compound  case  method  remark  result
α-cristobalite SiO2(101) with 4.9 single silanols per nm²  recoil ejection of Si(OH) from the surface, kick along the outward normal to the group Si(OH) as a whole, which has 3 Si-O bonds to the surface and whose Si lies 1.59 Å below the highest atom, 1.63 nm² cell at 0 K  r2SCAN molecular dynamics  not checked against measurements  outward kinetic energy left to the Si(OH) once it has escaped (estimated after a recoil of 25.19 eV) 1.18 eV; outward kinetic energy left to the Si(OH) once it has escaped (estimated after a recoil of 26.28 eV) 4.16 eV; outward kinetic energy left to the Si(OH) once it has escaped (estimated after a recoil of 28.6 eV) 7.42 eV
amorphous In-Zn-O with In:Zn = 1:1  Zn atom (neighbours O at 1.93, 1.96 and 1.97 Å; nearest metal In at 3.07 Å; 1.89 Å from the defect) at an O vacancy (charge +1; the missing O was bonded to 2 In and 3 Zn; nearest metals Zn at 1.9 Å, In at 2.2 Å, Zn at 2.4 Å, Zn at 2.6 Å and In at 2.6 Å)  HSE06 on r2SCAN geometries  not checked against measurements; a learned potential made the glass; it may ionize in a larger cell; the isotropic part lacks core polarization; this form is never the stable one in HSE06  isotropic ⁶⁷Zn hyperfine coupling 131 MHz; principal ⁶⁷Zn hyperfine value (smallest in size) 121 MHz; principal ⁶⁷Zn hyperfine value (middle in size) 125 MHz; principal ⁶⁷Zn hyperfine value (largest in size) 147 MHz